Calculated properties

1. baddeleyite (ZrO2), N–Ga complex (NO–GaZr), charge +1, spin 1/2, on the O site with 3 Zr at a mean 2.09 Å, about C1 symmetry, nucleus: Zr with 6 O at 2.03 to 2.30 Å and 1 N at 2.23 Å, 2.23 Å from the atom with the most spin: DD-PBE0 on HSE06 geometries (remark: this charge is never the stable one; the isotropic part lacks core polarization) axial ⁹¹Zr hyperfine coupling b (A∥ = a + 2b) 0.48 MHz